{"compound": "antipolar ZrO2 (orthorhombic, Pbca, No. 61) with cation-site occupancies of 12.5% La and 6.25% Ce and a compensating O-site vacancy fraction of 3.12%", "system": "fully relaxed Zr26La4Ce2O62 supercell, one special quasi-random structure", "method": "r2SCAN meta-GGA", "remark": "not checked against measurements; the polar phase is strongly distorted; the antipolar phase is strongly distorted", "energy referenced to the polar Pca21 structure [meV per formula unit]": 7.2}
{"compound": "non-polar orthorhombic (Pbcn) HfO2 with Sn on 6.25% of the cation sites", "system": "stress-free, one quasi-random Hf30Sn2O64 cell", "method": "DFT-LDA", "remark": "not checked against measurements", "energy referenced to the polar Pca21 structure [meV per formula unit]": 98.6}
{"compound": "HfO2:La,Sc (Pbcn, cation fractions 3.12% La and 3.12% Sc, compensating V_O on 1.56% of O sites)", "system": "fully relaxed Hf30LaScO63 supercell, one special quasi-random structure", "method": "r2SCAN meta-GGA", "remark": "not checked against measurements", "energy referenced to the polar Pca21 structure [meV per formula unit]": 33.7}
{"compound": "sub-stoichiometric tetragonal HfO2 (P42/nmc) with 4.69% uncompensated vacancies on O sites", "system": "no applied stress or strain, modeled with a Hf32O61 cell", "method": "r2SCAN+rVV10", "remark": "this method missed its lab check", "energy referenced to the polar Pca21 structure [meV per formula unit]": 68.2}
{"compound": "antipolar Pbca phase of Hf0.5Zr0.5O2 with 25% Ce substitution on the cation sublattice", "system": "fully relaxed Hf12Zr12Ce8O64 supercell, one special quasi-random structure", "method": "r2SCAN+rVV10", "remark": "not checked against measurements", "energy referenced to the polar Pca21 structure [meV per formula unit]": -0.9}
{"compound": "Al-substituted Pbca HfO2 (antipolar orthorhombic), Al/(all cations) = 18.8%, compensating O vacancy site fraction = 4.69%", "system": "fully relaxed Hf26Al6O61 supercell, one special quasi-random structure", "method": "GGA-PBEsol", "remark": "not checked against measurements; the polar phase is strongly distorted", "energy referenced to the polar Pca21 structure [meV per formula unit]": -8.7}
{"compound": "Pb-doped tetragonal (P42/nmc) ZrO2 with Pb on 6.25% of cation sites and compensating vacancies on 3.12% of O sites", "system": "fully relaxed Zr30Pb2O62 supercell, one special quasi-random structure", "method": "r2SCAN+rVV10", "remark": "this method missed its lab check", "energy referenced to the polar Pca21 structure [meV per formula unit]": 12.4}
{"compound": "antipolar orthorhombic (Pbca) ZrO2 with La on 12.5% of the cation sites and compensating vacancies on 3.12% of the O sites, with the dopants filling adjacent cation planes in turn, normal to the polar phase's a axis", "system": "no applied stress or strain, modeled with a Zr28La4O62 cell", "method": "r2SCAN+rVV10", "remark": "not checked against measurements; a more distorted form of the stress-free polar phase is lower", "energy referenced to the polar Pca21 structure [meV per formula unit]": -17.9}
{"compound": "Dy-substituted Pbca HfO2 (antipolar orthorhombic), Dy/(all cations) = 12.5%, compensating O vacancy site fraction = 3.12%", "system": "fully relaxed Hf28Dy4O62 supercell, one special quasi-random structure", "method": "r2SCAN+rVV10", "remark": "not checked against measurements", "energy referenced to the polar Pca21 structure [meV per formula unit]": -4.6}
{"compound": "tetragonal Hf0.5Zr0.5O2:Sc,Ta (P42/nmc, 12.5% Sc and 12.5% Ta relative to all cations)", "system": "fully relaxed Hf12Zr12Sc4Ta4O64 supercell, one special quasi-random structure", "method": "r2SCAN meta-GGA", "remark": "the same calculation in r2SCAN+rVV10 missed its lab check; the tetragonal cell has distorted in this method", "energy referenced to the polar Pca21 structure [meV per formula unit]": 45.6}
{"compound": "monoclinic P21/c HfO2", "system": "relaxed lattice, no epitaxial constraint", "method": "RPA@r2SCAN on r2SCAN+rVV10 geometries", "remark": "not checked against measurements", "energy referenced to the polar Pca21 structure [meV per formula unit]": -45.1}
{"compound": "antipolar orthorhombic HfO2 (Pbca) with 12.5% of the cations replaced by La and 6.25% of the anions by F", "system": "fully relaxed Hf28La4O60F4 supercell, one special quasi-random structure", "method": "r2SCAN meta-GGA", "remark": "not checked against measurements", "energy referenced to the polar Pca21 structure [meV per formula unit]": -5.1}
{"compound": "Al-substituted Pbca ZrO2 (antipolar orthorhombic), Al/(all cations) = 18.8%, compensating O vacancy site fraction = 4.69%", "system": "fully relaxed Zr26Al6O61 supercell, one special quasi-random structure", "method": "GGA-PBEsol", "remark": "not checked against measurements; the polar phase is strongly distorted", "energy referenced to the polar Pca21 structure [meV per formula unit]": -9.1}
{"compound": "antipolar orthorhombic (Pbca) HfO2 with Y on 12.5% of the cation sites and compensating vacancies on 3.12% of the O sites, with the dopants filling adjacent cation planes in turn, normal to the polar phase's a axis", "system": "no applied stress or strain, modeled with a Hf28Y4O62 cell", "method": "DFT-LDA", "remark": "not checked against measurements", "energy referenced to the polar Pca21 structure [meV per formula unit]": -8.5}
{"compound": "dual cation-doped m-ZrO2 (P21/c) with La on 3.12% and Ga on 3.12% of cation sites and charge-compensating vacancies on 1.56% of O sites", "system": "fully relaxed Zr30LaGaO63 supercell, one special quasi-random structure", "method": "GGA-PBEsol", "remark": "not checked against measurements", "energy referenced to the polar Pca21 structure [meV per formula unit]": -34.2}
{"compound": "ZrO2 with the monoclinic P21/c structure, Fe acceptors on 12.5% of the cation sublattice, O-site vacancies (3.12%) providing charge compensation", "system": "fully relaxed Zr28Fe4O62 supercell, one special quasi-random structure", "method": "r2SCAN+rVV10", "remark": "not checked against measurements", "energy referenced to the polar Pca21 structure [meV per formula unit]": -25.9}
{"compound": "dual cation-doped m-HfO2 (P21/c) with Y on 12.5% and Ge on 6.25% of cation sites and charge-compensating vacancies on 3.12% of O sites", "system": "fully relaxed Hf26Y4Ge2O62 supercell, one special quasi-random structure", "method": "GGA-PBEsol", "remark": "not checked against measurements", "energy referenced to the polar Pca21 structure [meV per formula unit]": -36.5}
{"compound": "tetragonal (P42/nmc) ZrO2 with In on 12.5% of the cation sites and Ta on 12.5% of the cation sites", "system": "stress-free, one quasi-random Zr24In4Ta4O64 cell", "method": "r2SCAN+rVV10", "remark": "this method missed its lab check", "energy referenced to the polar Pca21 structure [meV per formula unit]": 27.9}
{"compound": "(Lu,Ta)-codoped HfO2 in the non-polar Pbcn phase, with Lu on 6.25% and Ta on 6.25% of cation sites", "system": "fully relaxed Hf28Lu2Ta2O64 supercell, one special quasi-random structure", "method": "DFT-LDA", "remark": "not checked against measurements", "energy referenced to the polar Pca21 structure [meV per formula unit]": 117.6}
{"compound": "non-polar orthorhombic Hf0.5Zr0.5O2 (space group Pbcn) doped with 3.12 cat.% Mn and charge-balanced by oxygen vacancies on 1.56% of oxygen sites", "system": "fully relaxed Zr16Hf15MnO63 supercell, one special quasi-random structure", "method": "r2SCAN+rVV10", "remark": "not checked against measurements", "energy referenced to the polar Pca21 structure [meV per formula unit]": 102.9}
{"compound": "non-polar orthorhombic HfO2 (space group Pbcn) doped with 6.25 cat.% La and charge-balanced by oxygen vacancies on 1.56% of oxygen sites", "system": "fully relaxed Hf30La2O63 supercell, one special quasi-random structure", "method": "GGA-PBEsol", "remark": "not checked against measurements", "energy referenced to the polar Pca21 structure [meV per formula unit]": 73.0}
{"compound": "HfO2 with the monoclinic P21/c structure, Ni acceptors on 6.25% of the cation sublattice, O-site vacancies (3.12%) providing charge compensation", "system": "fully relaxed Hf30Ni2O62 supercell, one special quasi-random structure", "method": "HSE06 on r2SCAN+rVV10 geometries", "remark": "not checked against measurements", "energy referenced to the polar Pca21 structure [meV per formula unit]": -70.5}
{"compound": "tetragonal (P42/nmc) Hf0.5Zr0.5O2 doped with Ge on 3.12% of the cation sites, plus uncompensated vacancies on 3.12% of the O sites", "system": "fully relaxed Zr16Hf15GeO62 supercell, one special quasi-random structure", "method": "r2SCAN meta-GGA", "remark": "the same calculation in r2SCAN+rVV10 missed its lab check", "energy referenced to the polar Pca21 structure [meV per formula unit]": 28.2}
{"compound": "antipolar HfO2 (orthorhombic, Pbca, No. 61) with cation-site occupancies of 3.12% Gd and 3.12% Sc and a compensating O-site vacancy fraction of 1.56%", "system": "fully relaxed Hf30GdScO63 supercell, one special quasi-random structure", "method": "GGA-PBEsol", "remark": "not checked against measurements", "energy referenced to the polar Pca21 structure [meV per formula unit]": -11.7}
{"compound": "(Y,Ta)-codoped Hf0.5Zr0.5O2 in the non-polar Pbcn phase, with Y on 3.12% and Ta on 3.12% of cation sites", "system": "fully relaxed Hf15Zr15YTaO64 supercell, one special quasi-random structure", "method": "HSE06 on r2SCAN+rVV10 geometries", "remark": "not checked against measurements", "energy referenced to the polar Pca21 structure [meV per formula unit]": 14.8}
{"compound": "gadolinium–titanium co-doped tetragonal Hf0.5Zr0.5O2 (P42/nmc), on 12.5% and 6.25% of cation sites respectively, with 3.12% of O sites vacant as compensation", "system": "fully relaxed Hf13Zr13Gd4Ti2O62 supercell, one special quasi-random structure", "method": "HSE06 on r2SCAN+rVV10 geometries", "remark": "the same calculation in r2SCAN+rVV10 missed its lab check; the polar phase is strongly distorted; the tetragonal cell is distorted, and is tetragonal only on average", "energy referenced to the polar Pca21 structure [meV per formula unit]": -24.3}
{"compound": "dual cation-doped m-ZrO2 (P21/c) with Al on 6.25% and Ge on 3.12% of cation sites and charge-compensating vacancies on 1.56% of O sites", "system": "fully relaxed Zr29Al2GeO63 supercell, one special quasi-random structure", "method": "DFT-LDA", "remark": "not checked against measurements; the polar phase is strongly distorted", "energy referenced to the polar Pca21 structure [meV per formula unit]": -22.3}
{"compound": "ZrO2 with the monoclinic P21/c structure, Fe acceptors on 6.25% of the cation sublattice, O-site vacancies (1.56%) providing charge compensation", "system": "fully relaxed Zr30Fe2O63 supercell, one special quasi-random structure", "method": "GGA-PBEsol", "remark": "not checked against measurements", "energy referenced to the polar Pca21 structure [meV per formula unit]": -54.1}
{"compound": "Nd-doped tetragonal (P42/nmc) HfO2 with Nd on 12.5% of cation sites and compensating vacancies on 3.12% of O sites", "system": "fully relaxed Hf28Nd4O62 supercell, one special quasi-random structure", "method": "GGA-PBEsol", "remark": "the same calculation in r2SCAN+rVV10 missed its lab check; the polar phase is strongly distorted; the tetragonal cell is distorted, and is tetragonal only on average", "energy referenced to the polar Pca21 structure [meV per formula unit]": -10.9}
{"compound": "ZrO2 with the monoclinic P21/c structure, Be acceptors on 3.12% of the cation sublattice, O-site vacancies (1.56%) providing charge compensation", "system": "fully relaxed Zr31BeO63 supercell, one special quasi-random structure", "method": "HSE06 on r2SCAN+rVV10 geometries", "remark": "not checked against measurements", "energy referenced to the polar Pca21 structure [meV per formula unit]": -68.6}
{"compound": "Sc-substituted Pbca HfO2 (antipolar orthorhombic), Sc/(all cations) = 12.5%, compensating O vacancy site fraction = 3.12%", "system": "fully relaxed Hf28Sc4O62 supercell, one special quasi-random structure", "method": "GGA-PBEsol", "remark": "not checked against measurements", "energy referenced to the polar Pca21 structure [meV per formula unit]": -6.9}
{"compound": "t-phase ZrO2 (space group P42/nmc) with 6.25 cation% Ge", "system": "fully relaxed Zr30Ge2O64 supercell, one special quasi-random structure", "method": "r2SCAN meta-GGA", "remark": "the same calculation in r2SCAN+rVV10 missed its lab check", "energy referenced to the polar Pca21 structure [meV per formula unit]": -14.9}